DFT results

[GGA-PBEsol] rhombohedral LuGaSe₂ in R3̄m: bulk modulus = 44 GPa
[r²SCAN] FeIr3 in P63/mmc (remark: not the ground state): volume = 13.8 Å³ per atom
[GFN1-xTB (tight binding)] trigonal AlB₃P₂As₂ in P3m1, +2% biaxial strain parallel to (0001): volume = 15.0 Å³ per atom
[r²SCAN] trigonal BeCd₅Se₂Te₄ in P3m1: hole mass (harmonic mean over directions) = 0.307 m_e
[SevenNet-0 (machine-learned potential)] monoclinic LuScS₂O₆ClF in Pm: formation energy = -2.31 eV per atom
[LDA] tetragonal YMnSi in P4/nmm: density of states within about 0.2 eV of the Fermi level = 0.774 states/eV per atom, spin polarisation near the Fermi level = -38.10 %, largest spin moment on one atom = 2.354 μB
[rVV10] triclinic NbSe₂Br₂ in P1̄ (remark: without LO-TO splitting): highest zone-center phonon = 321 cm⁻¹
[GGA-PBEsol] rhombohedral SrLa₂HfO₆ in R3: hole mass (harmonic mean over directions) = 2.069 m_e, shear modulus (Hill average) = 48.21 GPa, Young's modulus (Hill average) = 126.3 GPa, elastic constant C11 = 225.3 GPa, elastic constant C12 = 121.8 GPa
[r²SCAN] BaSr2I6 in R-3m (remark: doubtful: it includes the strain energy of another functional's geometry): formation energy = -2.13 eV per atom
[r²SCAN] monoclinic Ca₂VNi₂ in C2/m: longitudinal speed of sound in a polycrystal = 4.796 km/s, transverse speed of sound in a polycrystal = 2.411 km/s, elastic Debye temperature = 297.7 K
[PET-OMAD-S (machine-learned potential)] B19 MoRh in Pmma: bulk modulus = 248 GPa
[HISS+SOC] monoclinic Ta₂NbCN₂ in Pm, [100]–[010] shear strain: +4.5%: density of states within about 0.2 eV of the Fermi level = 0.165 states/eV per atom, energy relative to the unstrained cell = 12.65 meV/atom, shear stress = 7.780 GPa
[r²SCAN] orthorhombic IrNi₅ in Cmmm, -0.75% biaxial strain parallel to (010): lattice constant a = 3.548 Å, lattice constant b = 10.75 Å, lattice constant c = 3.527 Å, density = 11.99 g/cm³, mean distance to the nearest neighbour = 2.479 Å, shortest distance from Ni to its first shell of neighbours = 2.462 Å
[HSE06] cubic Nb₃CrC₄ in Pm3̄m (remark: without LO-TO splitting): highest zone-center phonon = 631 cm⁻¹
[rVV10] InAlSe2Te in Cm, -1.6% biaxial strain in the (001) plane: density of states within about 0.2 eV of the Fermi level = 0.140 states/eV per atom, energy relative to the unstrained cell = 4.390 meV/atom, mean in-plane stress, positive in tension = -1.631 GPa
[HSE12] orthorhombic Pb₂SnSSe₂ in Imm2: volume = 27.9 Å³ per atom
[GGA-PBEsol] monoclinic Cs₂NaGaI₄ in P2/m: electron effective mass = 0.50 electron masses
[r²SCAN] Heusler TaCo₂Ga, -3.6% biaxial strain parallel to (001): density = 12.19 g/cm³, mean distance to the nearest neighbour = 2.540 Å, shortest distance from Ta to its first shell of neighbours = 2.540 Å, longest distance from Ta to its first shell of neighbours = 2.540 Å, strain normal to the (001) plane = 4.595 %
[r²SCAN+SOC] tetragonal SrRhGe₃ in I4mm, pressure: 5 GPa: calculated band gap = 0.00 eV
[BEEF-vdW] orthorhombic KLaZr₂O₆ in Imm2: volume = 14.3 Å³ per atom
[PET-OMAD-S (machine-learned potential)] cubic MgYPt₂ in Fm3̄m: shear modulus (Hill average) = 20.68 GPa, Young's modulus (Hill average) = 58.53 GPa, elastic constant C11 = 128.5 GPa, elastic constant C12 = 108.8 GPa, elastic constant C44 = 33.77 GPa, Poisson's ratio (Hill average) = 0.415
[HSEsol] RuAl2 in I4/mmm, -1.5% uniaxial strain along [110]: volume = 13.3 Å³ per atom
[HSE06] tetragonal V₄Rh in I4/m, in the Ta₄Rh lattice: calculated band gap = 0.00 eV
[r²SCAN] Hg2STe in R3m: volume = 30.7 Å³ per atom